Computed values

Q: What does DFT-r2SCAN give for an H atom (neighbours Zn at 1.57 Å (which has 2 O), In at 2.08 Å (4 O); nearest O at 2.75 and 2.81 Å) at an O vacancy with one H 3.8 Å away (charge 0; as H on metal; the missing O was bonded to 1 In and 2 Zn; the metals nearest to the vacant site are Zn at 1.8 Å, In at 1.9 Å, Zn at 2.1 Å, Zn at 2.5 Å and Zn at 3.2 Å) in reduced-density amorphous InGaZnO₄ (ρ = 5.24 g cm⁻³) (remark: a learned potential made the glass; this form is never the stable one in HSE06)?
A: The atomic s spin population ρ_s in the PAW sphere is 0.001 electrons.